compound	symmetry	case	functional	remark	result
GaSb	F-43m	in uniaxial strain normal to (111), lateral lattice held	r²SCAN	-	strain energy (at 18% tensile strain) 216.8 meV/atom
In	I4/mmm, No. 139	body-centred tetragonal structure, in shear on (011) along [100], other stresses relaxed	r²SCAN	in r2SCAN the structure is unstable, or nearly so, even before it's strained	strain energy (at 1.4% shear strain) 0.1 meV/atom; strain energy (at 3.5% shear strain) 0.6 meV/atom; strain energy (at 5.2% shear strain) 1.3 meV/atom; strain energy (at 6.1% shear strain) 1.7 meV/atom; strain energy (at 7% shear strain) 2.1 meV/atom; strain energy (at 7.4% shear strain) 2.3 meV/atom
Rh₂Si	Pnma, No. 62	Co2Si-type structure, axes b < a < c, in tension along [010], other stresses relaxed	r²SCAN	past the first instability in r2SCAN	strain energy (at 20% tensile strain) 220.6 meV/atom
CuAl₂	I4/mcm, No. 140	C16 structure, in shear on (110) along [001], other stresses relaxed	r²SCAN	-	strain energy (at 1.4% shear strain) 0.3 meV/atom; strain energy (at 3.5% shear strain) 2.0 meV/atom; strain energy (at 7% shear strain) 6.9 meV/atom; strain energy (at 10.5% shear strain) 13.7 meV/atom; strain energy (at 14% shear strain) 25.1 meV/atom; strain energy (at 17.5% shear strain) 41.6 meV/atom